DFT results

Compound  Case  Theory  Remark  Mean Zn 2p core-level binding-energy shift over 22 Zn sites (relative to the Zn mean in the defect-free film) [eV]  Lowest Zn 2p chemical shift from the mean zinc binding energy in the defect-free film (22 sites where the atom is zinc) [eV]  Zn 2p binding energy minus its mean over Zn atoms in the defect-free film, highest of 22 sites where the atom in question is Zn [eV]  Zn 2p XPS binding energy shift from the zinc average of the defect-free film, mean of the 19 sites coordinated to 3 O and 1 H [eV]  Zn 2p XPS binding energy shift from the zinc average of the defect-free film, mean of the 3 sites coordinated to 4 O and 1 H [eV]
amorphous InZnO_x (In/Zn = 1/5)  nearest metal to an H on metal at interstitial H (charge -1)  LAK ΔSCF on r2SCAN geometries  not checked against measurements; a learned potential made the glass; without the cell's charged background, about 0.2 eV higher per unit of positive charge; some sites aren't minima in HSE06; some sites include a lasting rearrangement of the glass; most sites probably have a lower form  0.07  -0.44  0.72  0.05  0.20